Computed values

At the transition-state theory on r²SCAN+rVV10 level, the reaction Si3H8(g) → Si3H7* + H* (dissociative adsorption) at two bonded surface atoms (bare Si and bare Si) on otherwise hydrogen-terminated Si(110) surface (periodic cell with a 1.25 nm² cross section) (remark: this method missed its lab check on barriers) shows a decadic logarithm of the unimolecular rate constant (s⁻¹) for reaction of the adsorbed complex at 800 °C of 10.2 and a decadic logarithm of the unimolecular rate constant (s⁻¹) for reaction of the adsorbed complex at 1000 °C of 10.5.

At the r²SCAN + transition-state theory with a kT/h prefactor level, a regular O atom near the interface of amorphous SiO2 on amorphous InGaZnO4 (1.2 Å into the amorphous InGaZnO4 from interface 2, total charge +1, reaction: O-H → H on another O, sought towards the channel's middle) (remark: one path at one site in one model; not checked against measurements) shows a base-10 logarithm of the reverse rate constant (s⁻¹) including zero-point energy at 125 °C of 10.6 and a base-10 logarithm of the reverse rate constant (s⁻¹) including zero-point energy at 400 °C of 11.8.